Computed values

compound; system; functional; remark; EB(O 1s) (adsorbate-free surface E_vac = 0, calibrated to one experimental line) [eV]; O 1s binding energy shift relative to the substrate peak [eV]
amorphous InGaZnO4 with 6.9 OH per nm²; "O atom (in F4HOW; bonded to H and W, and to Ga of the surface) of the adsorbed product of the step O-WF5* + H2O → O-WF4(OH)* + HF (earlier: WF6 binds at O-H and loses F as HF), coverage 0.86 per nm²"; PBEsol ΔSCF on r2SCAN+rVV10 geometries; "its lab check passed, but had no case like this; one small patch, and a learned potential made the glass; the surface is metastable, as it has a lower form; the product may have lower forms"; 537.64; 2.99